First-principles data

Compound	Symmetry	System	Method	Remark	Result
clean Cu(100)	-	surface Cu atom (bonded to 8 Cu, and to Cl of the adsorbate; 0.1 Å above the adsorbate-free surface's top heavy atom; one of 3 alike) beside reacted SiHCl3 (split into Cl2HSi (on Cu) and Cl (on Cu)), adsorbed at a surface density of 0.99 × 10¹⁴ per cm²	PBEsol ΔSCF on r2SCAN+rVV10 geometries	its lab check passed, but had no case like this; other products may be lower	Cu 2p3/2 binding energy (referenced to the Fermi level, calibrated to one measured line) 932.49 eV; Cu 2p3/2 BE shift from the substrate signal -0.32 eV
InGaZnO4 (R3m) with V on 11.1% of the In sites (1.4×10²¹ cm⁻³)	-	crystal with Ga and Zn in separate layers, periodic array of neutral dopants, at the undoped r2SCAN lattice, site symmetry m, no spin-orbit coupling	DFT (r2SCAN)	not checked against measurements; another form is close in energy, and other methods may prefer it; the relaxation didn't fully converge	band-center energy of the second-lowest V d level in the majority-spin conduction band, referenced to the VBM 4.32 eV; second-lowest majority-spin V d conduction-band level bottom above the VBM 4.04 eV; top of the second-lowest majority-spin V d level in the conduction band above the valence band edge 4.50 eV; filling of the second-lowest majority-spin V d level in the conduction band 0.0 %; percentage of the second-lowest majority-spin V d level in the conduction band residing on the V atom 59 %
Au	Fm-3m	Cd migration by the vacancy mechanism, on Au's site, paired with a vacancy of Au	PBEsol on r2SCAN geometries	not checked against measurements	3D migration barrier 0.64 eV; highest saddle-point energy for solute jumps, relative to the most stable solute–vacancy pair 0.49 eV; solute–vacancy binding energy (positive = attractive) 0.02 eV
AlPt	P2₁3, no. 198	free-standing 1.22 nm thick (100) film, 10-atomic-layer slab, both surfaces Al/Pt-terminated and cut 0.92 Å above the next Al/Pt layer, ordered H adlayer on the top surface at 4.2 atoms/nm²	PBEsol on rescaled r2SCAN geometries	this method missed its lab check on elements' work functions	(Φ_top + Φ_bottom)/2 4.71 eV